Calculated properties

BaFeSbO₆ [P312, no. 149], spins alternating (0001) planes
functional: r2SCAN
V/N: 14.6 Å³ per atom

barium indium gallium oxide (Ba₂In₃GaO₈) [P3, no. 143]
functional: HSE06
computed VBM–CBM gap: 3.18 eV